BaInTeO6 in P312 was studied in HSE06, where its calculated band gap equals 0.0 eV.

Within HSE06, tetragonal Sc5PdNi4 in P4/mmm, tetragonal is found to have a calculated band gap of 0.0 eV.

the monoclinic K5H3F2 (010) surface in C2/m, monoclinic (3.8 Å thick film) was studied in HSE06, where its calculated band gap equals 3.4 eV.

Within HSE06, trigonal PdNi2 in P-3m1, trigonal is found to have a calculated band gap of 0.0 eV.

Within r2SCAN, the (100) surface of Hg2ZnS3 in Cmc21 (6.0 Å film) is found to have a calculated band gap of 1.9 eV.

The (010) surface of TiRu6Si5 in Cmmm (12.4 Å film) was studied in HSE06, where its calculated band gap equals 0.0 eV.

the tetragonal Zr4NbC4 (001) surface in I4/m, tetragonal (4.7 Å thick film) was studied in r2SCAN, where its calculated band gap equals 0.0 eV.

Within HSE06, tetragonal ScPt5Si in P4/mmm, tetragonal is found to have a calculated band gap of 0.0 eV.

Within PBEsol, the tetragonal CaRh2Ge2 (100) surface in P4/nmm, tetragonal (6.3 Å thick film) is found to have a calculated band gap of 0.0 eV.

Within HSE06, the (111) surface of PdIn2 in Fm-3m (7.3 Å film) is found to have a calculated band gap of 0.0 eV.

Within HSE06, a (0001) film of NbNi3 (about 13 Å thick, with Ta for the outermost Nb) is found to have a calculated band gap of 0.0 eV.

the orthorhombic Zr6NbRh5 (001) surface in Immm, orthorhombic (13.7 Å thick film) was studied in r2SCAN, where its calculated band gap equals 0.0 eV.

the tetragonal Y3AgCu2 (110) surface in P4/mmm, tetragonal (4.9 Å thick film) was studied in PBEsol, where its calculated band gap equals 0.0 eV.

Within WC, Sc2Si3Ge3 in C2/m is found to have a calculated band gap of 0.0 eV.

CsCl2 in C2/m was studied in HSE03, where its calculated band gap equals 3.3 eV.

Within HSE06, the (11-20) surface of SrAuAs in P-6m2 (4.4 Å film) is found to have a calculated band gap of 1.0 eV.

Within HSE06, the monoclinic In2Ga2AlN5 (100) surface in C2, monoclinic (3.7 Å thick film) is found to have a calculated band gap of 2.0 eV.

Within HSEsol, the rhombohedral Ta7Cr6 (10-11) surface in R-3m, rhombohedral (12.6 Å thick film) is found to have a calculated band gap of 0.0 eV.

Within HSE06@PBE, the cubic Rb2SiF6 (110) surface in Fm-3m, cubic (11.9 Å thick film) is found to have a calculated band gap of 8.7 eV.

Within HISS, orthorhombic Sr3CaSc2Ag8Ge6 in Fmm2, orthorhombic is found to have a calculated band gap of 0.0 eV.

A (010) slab of TiRh2 (thickness ≈ 12 Å, Mn substituted for the outermost Ti) was studied in HSE03, where its calculated band gap equals 0.0 eV.

Within HSEsol, the monoclinic Co3Ni8 (100) surface in C2/m, monoclinic (3.8 Å thick film) is found to have a calculated band gap of 0.0 eV.

Within HSE06, triclinic W2Mo13 in P-1, triclinic is found to have a calculated band gap of 0.0 eV.

the hexagonal ZrCuGa (11-20) surface in P-6m2, hexagonal (10.4 Å thick film) was studied in HSE06, where its calculated band gap equals 0.0 eV.